First-principles data

We ran r2SCAN on an O atom (bonded to 2 In, 1 Ga and 1 Zn; 3.77 Å from the defect) at an O vacancy holding two H (charge 0; as two H on metals; the missing O was bonded to 1 In, 1 Ga and 2 Zn; nearest metals Ga at 1.9 Å, Zn at 2.2 Å, In at 2.4 Å, Zn at 2.5 Å and Ga at 3.5 Å) in amorphous InGaZnO4 (cooled at 3 K/ps) (remark: such values missed their lab check; a learned potential made the glass) and found that its oxygen-17 quadrupolar coupling C_Q is -2.65 MHz and its η$_{Q}$ is 0.77.